Simulation summary

GeSiO4 (space group P21), -1.5% biaxial strain in the (001) plane | PBEsol | longest center-to-vertex distance in the Ge coordination polyhedron 1.756 Å | lattice strain Δd/d_0 of the (001) planes 0.176 %